r²SCAN+rVV10 gives neutral antisite Ga on the Al sublattice (GaAl) (site 2 of 6) in ScGaAl6N8 (scandium gallium aluminum nitride) (Pm, monoclinic) (32-atom cell, from the pure elements) a defect formation enthalpy ΔH_f of 1.90 eV.
PET-OMat-S (machine-learned potential) gives Ni4Mn3Fe intermetallic (I4/mmm, tetragonal) (remark: doubtful: it relaxed to a cell whose proportions differ from the given one's by over 8%) a polycrystalline transverse sound velocity of 2.278 km s⁻¹ and a Debye temperature derived from elastic moduli of 332.7 K.
MACE-MPA-0 (machine-learned potential) gives Ba2Cu3O5 (barium copper oxide) (Cmmm, orthorhombic) (remark: without LO-TO splitting) a maximum zone-center phonon frequency (no LO-TO splitting) of 515 cm-1.
GGA-PBEsol gives the (010) surface of Al2B3As3Sb2 (Imm2) (5.6 Å film) (remark: doubtful: the cells may differ in a second way, such as a distortion that only some of them made, so their differences needn't come from the stated change) a surface formation energy of 0.80 J m⁻².
r²SCAN predicts that Ti3TaIn2 intermetallic (P-3m1, trigonal) has a ΔH_f of -0.19 eV/atom.
HSE gives RuFeIr4 intermetallic (Pmmm, orthorhombic) a density of states within about 0.4 eV of the Fermi energy of 0.697 states/eV per atom, a spin polarization near E_F of -6.04 % and a maximum spin magnetic moment on a single atom of 3.491 μ_B.
HSE12s predicts that Ta4W3Ir (Pmmm) has a density of states within about 0.4 eV of the Fermi energy of 0.415 states/eV per atom, an isotropic shear modulus μ (Hill approximation) of 112.4 GPa, a VRH-averaged elastic modulus E of 297.4 GPa and a Hill-averaged Poisson ratio of 0.323.
HSE predicts that Ta substituting for Nb (TaNb) in Nb3Mo4 intermetallic (R-3, rhombohedral) (1 in 12) has a density of states within about 0.4 eV of the Fermi energy of 0.497 states/eV per atom.
GGA-PBEsol gives a (10-10)-oriented surface of NbV5 intermetallic (P-3m1, trigonal) (3.7 Å film) a vacuum work function of 4.27 eV.
GGA-PBEsol predicts that a (110)-oriented surface of RhCoZnAl intermetallic (F-43m, cubic) (10.3 Å film) has a density of states within about 0.2 eV of the Fermi energy of 0.788 states/eV per atom.
r²SCAN gives neutral C at an interstitial site (C(i)) in Sr8AuAs5 (strontium gold arsenide) (I-4, tetragonal) (28-atom cell, from the pure elements) a defect formation enthalpy ΔH_f of 3.28 eV.
HSE03 predicts that a (100)-oriented surface of MgZn2Se3 (magnesium zinc selenide) (I-4m2, tetragonal) (6.1 Å film) has an E_vac − E_VBM of 6.24 eV.
PET-OMat-S (machine-learned potential) predicts that YPd4Ga8 (I4/mmm) has an isotropic shear modulus μ (Hill approximation) of 38.75 GPa, a VRH-averaged elastic modulus E of 103.0 GPa, a single-crystal elastic constant C11 of 158.8 GPa, a single-crystal elastic constant C12 of 80.20 GPa, a single-crystal elastic constant C13 of 70.71 GPa and a single-crystal elastic constant C33 of 147.8 GPa.
SOGGA gives AgAu3Hg4Se2S2 (P1, triclinic) a conduction-band effective mass of 0.21 m₀.
r²SCAN+rVV10 predicts that a neutral F vacancy (VF) (3-fold site) in AgNi2GaF8 (silver nickel gallium fluoride) (Cmmm, orthorhombic) (24-atom cell) has a net μ_spin per cell of 7 μ_B and a maximum spin magnetic moment on a single atom of 1.732 μ_B.
rev-vdW-DF2 predicts that an isolated sheet of HfZrTaSe6 (hafnium zirconium tantalum selenide) (R3, rhombohedral) (1 layer) has a ΔH_f of -1.06 eV/atom.
PET-OMat-S (machine-learned potential) predicts that a neutral C vacancy (next to 6 Ta) in Ta3TiC2Sn2 (P3m1) (32-atom cell, from the pure elements) has a defect formation enthalpy ΔH_f of 2.01 eV.
r²SCAN+SOC gives a neutral Y vacancy in YRh4Si2 (P42/mnm) (28-atom cell, from the pure elements) (remark: doubtful: it includes the strain energy of another functional's geometry) a defect formation enthalpy ΔH_f of 4.84 eV.
HSE predicts that CoIrPt4Al8 (C2/m) has an average volume per atom of 14.8 Å³/atom.
r²SCAN-L predicts that a neutral Ge-on-Te antisite (next to 3 Ag and 3 Sb) in Ag4GeSb3Te8 (R-3m) (32-atom cell, from the pure elements) (remark: doubtful: it includes the strain energy of another functional's geometry) has a defect formation enthalpy ΔH_f of 1.00 eV.
In experiments on undoped AgInO2 (α, delafossite, R-3m), the band gap is 1.9 eV. SCAN+rVV10 predicts that Zn substituting for In in delafossite AgInO2 (R-3m) (1 in 7) has a calculated widest gap in the density of states around E_F of 0.726 eV and a calculated electronic gap between occupied and empty levels of 0.000 eV.
DFT-LDA gives Sb substituting for Te (SbTe) (6-fold site) in Te4O9 (R-3, rhombohedral) (1 in 8) (remark: doubtful: the moment doesn't fit the electron count, so bands are partly filled on this k-mesh) a net μ_spin per cell of 0.540 μ_B and a maximum spin magnetic moment on a single atom of 0.023 μ_B.
r²SCAN predicts that a (100)-oriented surface of V7Mo2 intermetallic (C2/m, monoclinic) (4.5 Å film) has a vacuum work function of 3.64 eV.
r²SCAN predicts that HfH2Se2 (C2/m, monoclinic) has a calculated minimum direct band gap of 1.824 eV.
optB88-vdW predicts that Ti substituting for Np (TiNp) in NpSi3 (neptunium silicide) (P4/mmm, tetragonal) (1 in 8) (remark: doubtful: it includes the strain energy of another functional's geometry) has an energy of substitution of 1.07 eV.
HSE predicts that a (0001)-oriented surface of Cu3In2 intermetallic (P-3m1, trigonal) (10.8 Å film) has a calculated band gap of 0.00 eV.
r²SCAN gives Y3PdZn2 intermetallic (P4/mmm, tetragonal) a density of states within about 0.4 eV of the Fermi energy of 0.636 states/eV per atom.
HSE gives the (010) surface of Sc6GeSe2S3 (C2/m) (5.6 Å film) a calculated band gap of 0.00 eV.
r²SCAN+D3(BJ) predicts that a (11-20)-oriented surface of trihafnium tetranitride (Hf3N4) (R-3m, rhombohedral) (8.5 Å film) has an electron affinity (EA) of 2.25 eV.
GGA-PBEsol gives Si substituting for O (SiO) in inverse spinel triiron tetraoxide (6.25% Si) (remark: doubtful: the cells may be in different spin or electronic states, so their differences needn't come from the stated change) a density of states within about 0.4 eV of the Fermi energy of 0.844 states/eV per atom, a spin polarization near E_F of -56.06 %, a net μ_spin per cell of 29.86 μ_B and a maximum spin magnetic moment on a single atom of 3.619 μ_B.
r²SCAN+rVV10 gives the (100) surface of TaPt2Ni (Pmmn) (11.0 Å film) a density of states within about 0.2 eV of the Fermi energy of 0.477 states/eV per atom.
SOGGA11 gives Pb substituting for Ca (PbCa) (site 1 of 3) in Ca5Y3S8 (calcium yttrium sulfide) (R-3m, rhombohedral) (1 in 10) (remark: doubtful: it includes the strain energy of another functional's geometry) an energy of substitution of 3.47 eV.